Calculated properties

triclinic Al₄Mg (space group P1̄), (010) surface plane, slab thickness = 18.8 Å by PBE => electronic density of states near the Fermi level (within about 0.2 eV) 0.405 states/eV per atom
rhombohedral BiSbSe₂Te (space group R3m), two-dimensional crystal, 1L by PET-OMat-S+D3(BJ) (machine-learned potential) => cleaving energy 0.40 J m⁻²
monoclinic ordered InSe₀.₇₅S₀.₂₅ (space group C2/m), two-dimensional crystal, 1L by PBE+D3(BJ) => average electron effective mass 0.20 m_0
monoclinic As₄NiPt (space group P2₁/c), Sn on the As site (next to 1 As, 2 Ni and 1 Pt), 1/16 substitution by AM05 (remark: doubtful: it includes the strain energy of another functional's geometry) => substitution energy E_sub 0.53 eV
tetragonal ordered Hf₀.₅Zr₀.₅O₂ (space group P4̄2₁m), (001) surface plane, slab thickness = 19.3 Å by r²SCAN => surface energy σ 1.93 J m⁻²
BiScSeTe2, neutral Te vacancy (next to 1 Bi and 2 Sc) in a sheet, 20-atom cell by HSE06 (remark: doubtful) => computed widest gap in the density of states around EF 0.644 eV
monoclinic GeN₄Si₂ (space group P2₁/m), (010) surface plane, slab thickness = 5.9 Å by PBEsol => electron affinity 4.55 eV
trigonal CN₂Ti₃ (space group P3̄m1) by PBE => electronic density of states near the Fermi level (within about 0.2 eV) 0.389 states/eV per atom, polycrystalline shear modulus in the Voigt-Reuss-Hill approximation 191.1 GPa, Hill-averaged Young's modulus 462.8 GPa, elastic stiffness coefficient c11 515.8 GPa, elastic stiffness coefficient c12 136.2 GPa, elastic stiffness coefficient c13 148.8 GPa
monoclinic Au₃In₂Sb (space group C2/m), (010) surface plane, slab thickness = 7.9 Å by MACE-MPA-0 (machine-learned potential) => surface energy σ 0.25 J m⁻²
cubic ordered Cs₀.₂₅K₀.₇₅Cl (space group Im3̄m) by LDA => average volume per atom 26.3 A^3/atom
monoclinic ordered Mg₀.₇₅Hg₀.₂₅S₀.₇₅Se₀.₂₅ (space group Pm), neutral Hg vacancy, 32-atom supercell, referenced to the pure elements by PBE+D3(BJ) => ΔEf 2.53 eV
orthorhombic B₂C₄Li (space group Cmmm), neutral B vacancy, 28-atom supercell, referenced to the pure elements by PET-OMAD-S (machine-learned potential) => ΔEf 4.24 eV
orthorhombic Cd₂S₂SeZn (space group Imm2), (100) surface plane, slab thickness = 4.1 Å by PBEsol+D3(BJ) => E_vac − E_VBM 5.89 eV
CdBiS2Br (space group C2/m), (100) surface, 13.2 Å film by LDA => electron affinity 4.63 eV
monoclinic MoSSe (space group Cm), two-dimensional crystal, 1L by LDA => electron affinity 4.15 eV
tetragonal Al₂RhRu (space group P4/mmm), Mn on the Ru site, doped with 25% manganese by PBEsol => unit-cell parameter a 2.977 angstrom, unit-cell parameter c 5.928 angstrom, average distance from the impurity site to the 8 nearest atoms 2.604 angstrom, ΔV_atom/V_atom -0.053 %